When the (11-20) facet of chromium monosilicide (CrSi) [P6$_3$/mmc, No. 194] (4.2 Å thick layer) is calculated with SevenNet-0 (machine-learned potential), the surface energy is 0.77 J/m2.
We ran r2SCAN+SOC on CdHgSSe [P3m1] (remark: doubtful: the gap is so narrow that the bands may be crossed or inverted) and found that its calculated min. direct gap is 0.115 eV.